In5/Ir(111), lowest flat-lying form | r2SCAN+rVV10 | minimum In–In distance within the cluster: 3.03 Å | shortest distance to a surface Ir atom: 2.70 Å | Bader charge transfer from the cluster to the support (positive when the cluster loses electrons): 2.15 e | net Hirshfeld spin moment of the cluster: 0.0 μ_B | adhesion energy relative to the free cluster frozen in its supported geometry (positive = bound): 12.59 eV